Computed values

## tetragonal CaMg₄Pd₂ in No. 136, (001) surface plane, slab thickness = 8.8 Å
PBEsol results
remark: doubtful
density of states within about 0.2 eV of the Fermi level: 0.558 states/eV per atom